- amorphous InGaZnO4 quenched at 270 K/ps, Zn atom (bonded to 4 O at 1.93 to 1.97 Å), defect-free, quenched sample 1: LAK on r2SCAN geometries (remark: such values missed their lab check; a learned potential made the glass) quadrupole coupling C_Q of ⁶⁷Zn 17.0 MHz